Calculated properties

[a mean-field microkinetic model on RPBE//rev-vdW-DF2 (worse than guessing on published processes)] thermal ALD of Cu on Cu(111) from Cu(P(CH3)3)(acac), then HI, then H2, doses: 10 Pa for 2 s then 100 Pa for 10 s then 100 Pa for 10 s, with 5 s purges, acac: acetylacetonate (remark: this model missed its lab check; the model has no sink for the precursor's carbon, so any that stays limits growth; no growth of Cu; that may be false, as this functional puts deposition too far uphill): net growth per cycle of copper at a deposition temperature of 100 °C = 0.00 atoms/nm², net growth per cycle of copper at a deposition temperature of 200 °C = -0.011 atoms/nm²